formula  case  functional  remark  mixing enthalpy ΔH_mix with respect to BN and AlN in the same 2D structure [meV atom⁻¹]
AlB₃N₄  free-standing 2D crystal  PBE+D3(BJ)  doubtful: it includes the strain energy of another functional's geometry  266.8